DFT results

Formula & System & Functional & Remark & Segregation energy at the most stable site, relative to an interstitial site in bulk CoSi (negative = favourable) [eV] \\
\hline
interstitial B at the coincidence interface of B20 CoSi(001) with N-terminated TiN(111) & 1 solute per 1.15 nm², 6:15 surface unit cell match, twist angle 0°, TiN strain 1.5% and -2.4% & RPBE & not checked against measurements; an idealized interface, with no sites tried inside the TiN; the host has moments that may be an artifact; the interface was relaxed in a higher electronic state & -3.31 \\